Simulation summary

Task: estimate the r²SCAN result for Pt substituting for Ni (site 2 of 5) in Co3Ni5Cu2 (P3m1) (20% Pt).
Answer: density of states within about 0.4 eV of the Fermi level 0.913 states/eV per atom, spin polarisation near the Fermi level -68.90 %, net spin moment of the cell 8.717 μB and largest spin moment on one atom 2.109 μB

Q: What does r²SCAN give for Hf4 N3 Si1 (#194) (remark: doubtful: the k-mesh, or the interpolation on it, may be too coarse)?
A: The density of states within about 0.4 eV of the Fermi level is 0.356 states/eV per atom.

Task: estimate the HSE06 result for the point defect Va<sub>Zr</sub><sup>×</sup> (14-fold site) in Cu1 Pt1 Zr4 (#123) (simulation box of 24 atoms).
Answer: density of states within about 0.4 eV of the Fermi level 0.652 states/eV per atom

Q: What does HSE06 give for the point defect Sr<sub>Ca</sub> in Al1 Ca1 Pt1 (#129) (substituted fraction x = 1/8)?
A: The density of states within about 0.4 eV of the Fermi level is 0.377 states/eV per atom.

Task: estimate the r²SCAN+rVV10 result for Nb1 S4 Se4 W3 (#187).
Answer: density of states within about 0.4 eV of the Fermi level 0.227 states/eV per atom

Task: estimate the SCAN+rVV10 result for Rh substituting for Ti in TiCoSi (P31m) (1 in 9).
Answer: density of states within about 0.4 eV of the Fermi level 0.627 states/eV per atom

Q: What does BLYP give for Ba3 Hf2 Mo1 O9 (#164)?
A: The density of states within about 0.4 eV of the Fermi level is 0.217 states/eV per atom, the spin polarisation near the Fermi level is 71.68 % and the largest spin moment on one atom is 1.387 μB.

Task: estimate the SOGGA result for the point defect Va<sub>Pd</sub><sup>×</sup> (next to 2 Pd and 10 Pt) in Pd3 Pt4 (#71) (simulation box of 35 atoms).
Answer: density of states within about 0.4 eV of the Fermi level 1.598 states/eV per atom

Task: estimate the HSE06 result for the point defect Co<sub>Ti</sub> (7-fold site) in Te4 Ti5 (#87) (substituted fraction x = 1/15).
Answer: density of states within about 0.4 eV of the Fermi level 0.562 states/eV per atom

Task: estimate the vdW-DF2 result for the point defect C<sub>P</sub> (6-fold site) in Co6 P4 Ti1 (#187) (substituted fraction x = 1/12).
Answer: density of states within about 0.4 eV of the Fermi level 0.790 states/eV per atom

Q: What does GGA-PBEsol give for Co substituting for Ni in HfRuNiZn (Pmmm) (1 in 8)?
A: The density of states within about 0.4 eV of the Fermi level is 0.306 states/eV per atom.

Q: What does optB88-vdW give for Ag6 As5 Ba2 (#139)?
A: The density of states within about 0.4 eV of the Fermi level is 0.243 states/eV per atom.

Task: estimate the r²SCAN+SOC result for In1 Ir2 Mg1 (#123).
Answer: density of states within about 0.4 eV of the Fermi level 0.370 states/eV per atom

Task: estimate the r²SCAN result for the point defect Ga<sub>Sn</sub> in ordered Si<sub>0.5</sub>Sn<sub>0.5</sub> (#53) (substituted fraction x = 1/16).
Answer: density of states within about 0.4 eV of the Fermi level 0.088 states/eV per atom

Task: estimate the GGA-PBEsol result for the point defect Va<sub>Y</sub><sup>×</sup> in Co4 Mn1 Y1 (#216) (simulation box of 24 atoms).
Answer: density of states within about 0.4 eV of the Fermi level 1.098 states/eV per atom, spin polarisation near the Fermi level -52.44 % and largest spin moment on one atom 3.663 μB

Q: What does r²SCAN give for the point defect Hf<sub>Al</sub><sup>×</sup> in Al1 Co1 Hf1 (#157) (simulation box of 27 atoms)?
A: The density of states within about 0.4 eV of the Fermi level is 0.625 states/eV per atom.